Simulation summary

We ran r2SCAN on HSE06 geometries on a vacancy of Al in alpha-Al2O3 (space group R-3c) (charge 0, spin 3/2, about C3 symmetry) (remark: the ground state is unsure) and found that its N↑ − N↓ summed over all Al atoms is -0.04 electrons and its N↑ − N↓ summed over all O atoms is 3.04 electrons.